First-principles data

[PBEsol] CsMgAuTe2 [Cmme] (remark: doubtful): hole mass (harmonic mean over directions) = 0.601 m_e